Calculated properties

With r²SCAN, we obtain for tetragonal Na2BaSrAs2 [P-4m2] (remark: doubtful) a mean electronic relative permittivity of 5.904 and a long-wavelength refractive index (mean over directions) of 2.430. Calculations on tetragonal In2GaAl3P6 [P-4m2] with AK13 yield a mean electronic relative permittivity of 7.264 and a long-wavelength refractive index (mean over directions) of 2.695. With GGA-PBEsol, we obtain for monoclinic CsRbLi2HfSe4 [P2] a mean electronic relative permittivity of 4.146 and a long-wavelength refractive index (mean over directions) of 2.036. Calculations on KRbBr2F2 [I4mm] with r²SCAN+D4 yield a mean electronic relative permittivity of 2.695, a long-wavelength refractive index (mean over directions) of 1.641 and a birefringence (extraordinary less ordinary index) of 0.407. With GGA-PBEsol, we obtain for trigonal CdPbSSe [P3m1] a mean electronic relative permittivity of 7.883 and a long-wavelength refractive index (mean over directions) of 2.808. Calculations on BiPO4 [Cmcm] (at 8 GPa) with GGA-PBEsol yield a mean electronic relative permittivity of 4.396 and a long-wavelength refractive index (mean over directions) of 2.097. With GGA-PBEsol, we obtain for triclinic Ba2Al3GaO8 [P1] a mean electronic relative permittivity of 3.177 and a long-wavelength refractive index (mean over directions) of 1.782. With GGA-PBEsol, we obtain for trigonal Li6PN [P-3m1] (2/2 SL) (remark: doubtful) a mean electronic relative permittivity of 6.796 and a long-wavelength refractive index (mean over directions) of 2.607.